DFT results

r2SCAN predicts that tetragonal Pt$_{2}$AgZn [P4/mmm] has a room-temperature resistivity of 3.5 μΩ-cm.
PBEsol predicts that BaAs2Bi [C2/m] has a lowest zone-center optical phonon frequency (negative if imaginary) of 27.15 cm-1.
r2SCAN+SOC predicts that tetragonal Pt$_{2}$Si (shear strain of +3.6% between the [110] and [001] directions) has a DOS near E$_{F}$ (about ±0.2 eV) of 0.256 states/eV per atom, an average band velocity magnitude at E$_{F}$ of 9.666 10⁵ m/s, a strain-induced change in total energy of 3.847 meV per atom and a tangential stress of 2.282 GPa.
HSE06 predicts that tetragonal ZrNbZn [I4mm] (remark: doubtful) has a DOS near E$_{F}$ (about ±0.2 eV) of 0.600 states/eV per atom and an average band velocity magnitude at E$_{F}$ of 3.861 10⁵ m/s.